First-principles data

BaSrSnTiO6 (F-43m) by SevenNet-0+D3(BJ) (machine-learned potential) (remark: doubtful: the cell and its end members may not have kept one structure) => energy of mixing from Ba2SnTiO6 and Sr2SnTiO6 in the Fm-3m structure 6.258 meV/atom